{"formula": "Sc4Si3GeO14", "sg": "R-3m", "xc": "WC", "calculated band-gap energy [eV]": 3.6}
{"formula": "AlBiS2(11-20)", "sg": "R-3m", "case": "7.0 Å film", "xc": "HSE06 hybrid DFT", "calculated band-gap energy [eV]": 0.6}